Q: What does rev-vdW-DF2 give for In_5 on clean Si(100)-p(2×2) with buckled dimers (without surface reaction) (remark: the same calculation in r2SCAN+rVV10 missed its lab check; the flat form isn't level)?
A: The heaped or upright form energy, taken relative to the flat-lying form is 0.27 eV.